Ti$_6$BN$_3$ [P2$_1$/m] by time-dependent r²SCAN → energy loss at the strongest EEL peak by time-dependent density functional theory 21.7 eV